DFT results

Calculations on a defect pair of a hafnium-site vacancy and a niobium atom occupying a hafnium lattice site (VHf–NbHf) in monoclinic HfO2 (in the lowest form on its migration path) with r2SCAN (remark: a rival form or path lies close; not checked against measurements) yield a minimum principal component of the elastic dipole tensor, charge state -3, Fermi level at the valence band maximum (positive for expansion) of -0.1 eV, a middle eigenvalue of the elastic dipole tensor, charge state -3, E_F at the valence band maximum (positive for lattice expansion) of 0.8 eV and a largest elastic dipole eigenvalue at charge -3, Fermi energy at the valence-band maximum (positive if the lattice expands) of 14.7 eV.

Calculations on an isolated pair of neutral H and As atoms (lowest electronic state found, relative to the separate atoms) with scalar-relativistic r²SCAN (remark: not checked against measurements) yield a pair interaction energy at an interatomic distance of 0.25 Å of 430.7 eV, a pair interaction energy at an interatomic distance of 0.3 Å of 280.8 eV, a pair interaction energy at an interatomic distance of 0.35 Å of 192.8 eV, a pair interaction energy at an interatomic distance of 0.4 Å of 138.2 eV, a pair interaction energy at an interatomic distance of 0.45 Å of 102.4 eV and a pair interaction energy at an interatomic distance of 0.5 Å of 77.50 eV.

With DD-RSH-CAM, we obtain for a sodium atom occupying a boron lattice site (NaB) in Al7 B1 N8 (Cm) (an ordered alloy) a maximum stable charge state of 1 e and a minimum stable charge state of -2 e.

With LC-ωPBE-D3(BJ)/SMD//B3LYP-D4, we obtain for the Si–H oxidation reaction of Si(OH)F2-H with the HO2⁻ ion in aqueous solution (3 further explicit waters, etchant at 1 mol/L, multistep oxidation) (remark: this method missed its lab check) an overall free-energy barrier ΔG‡ (25 °C, largest climb from the reactants or any earlier minimum, even an off-pathway one) of 102.8 kJ/mol and a decadic logarithm of the Eyring–Polanyi rate per bond in s⁻¹ at 25 °C with etchant at 1 mol dm⁻³ of -5.2.

With r²SCAN on r²SCAN+rVV10 geometries, we obtain for the reaction Si-CH3 + H2O → Si-OH + CH4 of one molecule with one Si-CH3 bond in p-OSG (SiCOH) with 2 CH3 per 3 Si (cell composition Si27C18O45H54) (at one 1.83 Å bond picked for a low transition state, with the attacked Si bonded to 3 O and 1 C, and the leaving C to 3 H and 1 Si at angles of 110°, 110° and 112° to the bond) (remark: the same calculation in r2SCAN+rVV10 missed its lab check on reaction energies; the glass is a bond-switching model) an E_products − E_reactants (free molecule and empty glass as reactants, byproduct removed to the gas phase) of -1.19 eV.

Calculations on the reaction C6H9* + H2O → hexyne + OH* at a full inhibitor layer of 3-hexyne (bound by hexyne → C6H9* + ½ H2; 3.3 per nm²) on bare (110) face of molybdenum (1.54 nm² cell, gas at 10 Pa) with transition-state theory on optB88-vdW//r²SCAN+rVV10 (remark: r2SCAN+rVV10 missed its lab check on layers' densities and losses; the loss may only thin the layer) yield a log10 of the site-normalized net reaction rate in s⁻¹ at 150 °C, with competing channels neglected of -3.4, a log10 of the site-normalized net reaction rate in s⁻¹ at 250 °C, with competing channels neglected of -1.2, a log10 of the site-normalized net reaction rate in s⁻¹ at 350 °C, with competing channels neglected of 0.2 and a log10 of the site-normalized net reaction rate in s⁻¹ at 450 °C, with competing channels neglected of 0.9.

Calculations on the reaction O-H* + Ru(C6H6)(chd) → O-Ru(C6H6)(chd·H)* (Ru(C6H6)(chd) = (benzene)(1,3-cyclohexadiene)ruthenium) on methylated amorphous SiO2 with 2.8 Si-CH3/nm² and 1.4 OH/nm² (model of SiOCH) (1.45 nm² cell, gas at 10 Pa) with transition-state theory on HSE06-D3(BJ)//r²SCAN+rVV10 (remark: r2SCAN+rVV10 missed its lab check on sticking probabilities; a lower path may exist; one patch of a glass that a learned potential made; the product can fall back, so it assumes a further step that takes 1 s; the slab may have a lower form) yield a log10 of the site-normalized net reaction rate in s⁻¹ at 150 °C, with competing channels neglected of -8.9, a log10 of the site-normalized net reaction rate in s⁻¹ at 250 °C, with competing channels neglected of -10.2, a log10 of the site-normalized net reaction rate in s⁻¹ at 350 °C, with competing channels neglected of -11.1 and a log10 of the site-normalized net reaction rate in s⁻¹ at 450 °C, with competing channels neglected of -11.7.

With LAK + Boltzmann transport with a constant mean free path, we obtain for Hg3 Zr1 (Pm-3m) (r2SCAN structure) (remark: not checked against measurements; the lattice has imaginary phonons at 295 K in one or more functionals) a transverse Lorentz-force magnetoresistance Δρ/ρ (mean over three axes, B × MFP = 100 T nm) of 2.2 %, a transverse Lorentz-force magnetoresistance Δρ/ρ (mean over three axes, B × MFP = 1000 T nm) of 41 %, a longitudinal orbital MR (three-axis average, field × mean free path = 100 T nm) of 0.53 % and a longitudinal orbital MR (three-axis average, field × mean free path = 1000 T nm) of 9.8 %.

With HSE06-D3(BJ) on r²SCAN+rVV10 geometries, we obtain for one B atom on free-standing monolayer h-BN with a divacancy (where it lands) a total spin magnetic moment of 1 μ_B and a calculated Γ-point band gap (70-atom sheet supercell) of 1.85 eV.

With r²SCAN+rVV10//rev-vdW-DF2, we obtain for SiClI3* dissociation to SiClI2* + I* over the hexagonal MoSi2(10-11) surface with Si termination (remark: the same calculation in rev-vdW-DF2 missed its lab check; the saddle has no imaginary mode on a rigid slab) an E_a from the adsorbed reactant of 0.33 eV and an energy of the activated complex relative to the reactant in the gas phase of -0.39 eV.

With r²SCAN with HSE06 band edges, we obtain for a chlorine atom occupying an oxygen lattice site (ClO) in MgAl2O4 spinel (remark: a further charge may be stable; this method missed its lab check) a maximum stable charge state of 1 e and a minimum stable charge state of 0.00 e.

Calculations on Ta(NtBu)(NEt2)3 adsorbed on bare Si(100), with buckled dimers (p(2×2)) (coverage 0.42 per nm², reacted: split into TaC12H29N3 (on Si) and C4H10N (on Si), 1 Ta-N bond opened) with rev-vdW-DF2//r²SCAN+rVV10 (remark: the same calculation in r2SCAN+rVV10 missed its lab check; other products may be lower) yield an adsorption energy with surface reaction, referenced to the gas-phase molecule (exothermic negative) of -3.47 eV.